N12 predicts that a neutral Cu-on-Ru antisite in RuCuAl6 (space group P2/m) (32-atom cell) has a DOS within ~0.4 eV of EF of 0.407 states/eV per atom. PBEsol+D3 predicts that a (11-20) slab of InAu2Sb (space group R-3m) (10.4 Å film) (remark: doubtful: the cell's symmetry or starting geometry may have kept it from a lower structure) has a work function of 4.40 eV. HISS predicts that neutral Ga_As in Ga3AlP2As2 (space group Cmm2) (32-atom cell) (remark: doubtful: the moment doesn't fit the electron count, so bands are partly filled on this k-mesh) has a calculated max. energy gap near EF of 0.608 eV, a calculated HOMO-LUMO energy gap ΔEHL of 0.000 eV, a cell spin magnetic moment of 0.744 μ_B and a maximum spin magnetic moment on a single atom of 0.118 μ_B. PET-OMAD-S (machine-learned potential) predicts that ScAu2AgGa2 (space group P-3m1) has an elastic stiffness coefficient c44 of 21.17 GPa, a Hill-averaged Poisson ratio of 0.365, a polycrystalline P-wave velocity of 3.651 km/s, a transverse wave speed cT in a polycrystalline solid of 1.681 km/s and a Debye temperature derived from elastic moduli of 218.9 K. vdW-DF-C09 gives a (001) slab of Ca3InN3 (space group Cmcm) (10.0 Å film) a calculated Eg (direct) of 0.408 eV. GGA-PBEsol predicts that a (10-10)-oriented film of Ca2Cu3 (about 11 Å thick, with Li for the outermost Ca) has a ⟨dNN⟩ of 2.506 Å, an out-of-plane distance between the outermost atoms of 9.273 Å and a distance from a substituent to the closest unsubstituted atom of the slab of 2.476 Å. r²SCAN predicts that a (001) slab of Y4PdNi (space group C2/c) (10.2 Å film) has a specific surface energy of 1.05 J/m^2. GGA-PBEsol predicts that a (110) slab of MgHfZrPd (space group P4mm) (9.2 Å film) has a DOS within ~0.2 eV of EF of 0.812 states/eV per atom.